SiN:H (Si-rich, amorphous, H content 13 at.%, model Si52N56H16), reaction Si-Si + HF → Si-F + H-Si of one molecule with one Si-Si bond, at one 2.41 Å bond picked as typical, with the attacked Si bonded to 1 H, 2 N and 1 Si, and the leaving Si to 3 N and 1 Si at angles of 107°, 110° and 111° to the bond, in the product by r²SCAN+rVV10 (remark: the glass is a bond-switching model) -> internuclear distance r(Si–Si), attacked atom to leaving atom 4.14 Å, distance between the attacked Si and the F of the molecule 1.58 Å, distance d(F–H) between the molecule's F and the H being transferred 4.32 Å, distance between the leaving Si and the transferred H 1.48 Å
hydrogenated amorphous silicon, with 10% H (modelled as H12Si108), reaction Si-Si + HF → Si-F + H-Si of one molecule with one Si-Si bond, at one 2.45 Å bond picked for a low transition state, with the attacked Si bonded to 4 Si, and the leaving Si to 4 Si at angles of 102°, 114° and 118° to the bond, in the product by r²SCAN+rVV10 (remark: a learned potential made the glass) -> internuclear distance r(Si–Si), attacked atom to leaving atom 3.61 Å, distance between the attacked Si and the F of the molecule 1.62 Å, distance d(F–H) between the molecule's F and the H being transferred 2.25 Å, distance between the leaving Si and the transferred H 1.48 Å